Computed values

| compound | symmetry | system | method | result |
|---|---|---|---|---|
| Y2LuCrO | P4/mmm | at 15 GPa | r2SCAN+rVV10 | net magnetic moment μ 0.70 μ_B/atom |
| ZnCuSn2P3Sb | #1 | - | GGA-PBEsol | mean density of states in a window of roughly ±0.2 eV centred on EF 0.359 states/eV per atom |